Calculated properties

When a surface Zr atom (bonded to 5 O, and to O of the adsorbate; 1.2 Å below the adsorbate-free surface's top heavy atom) beside intact adsorbed CF3COOH on hydroxylated monoclinic ZrO2(-111) surface (4.5 bridging OH/nm²) (θ = 0.75 nm⁻²) is calculated with r2SCAN ΔSCF on r2SCAN+rVV10 geometries (remark: its lab check passed, but had no case like this; at best metastable, as a reacted form is lower; a bond of the surface opens; less sure for a transition metal in a compound), the core-level Zr 3d5/2 binding-energy shift (relative to the substrate's own line) is 0.32 eV, the initial-state part of the Zr 3d5/2 shift (relative to the substrate's own line) is 0.20 eV and the final-state (screening) part of the Zr 3d5/2 shift (relative to the substrate's own line) is 0.12 eV.
We ran PBEsol ΔSCF on r2SCAN+rVV10 geometries on a Zr atom (in C8H25N4Zr; bonded to 4 N, and to 2 O of the surface) of reacted Zr(NMe2)4 (turned into C8H25N4Zr (with H from the slab, on O)) on amorphous Al2O3 with 7.2 OH per nm² (coverage 0.45 per nm²) (remark: not checked against measurements; one small patch, and a learned potential made the glass; the surface is metastable, as it has a lower form; other products may be lower; less sure for a transition metal in a compound) and found that its core-level Zr 3d5/2 binding-energy shift (relative to Zr bonded to 4 N in gaseous Zr(NMe2)4) is 0.10 eV.